{"compound": "TaW₃S₇Se", "space_group": "P3m1, trigonal", "system": "+3% (0001) biaxial strain", "method": "revTPSS", "electronic DOS in a window of about ±0.4 eV centered on the Fermi energy [states/eV per atom]": 0.179}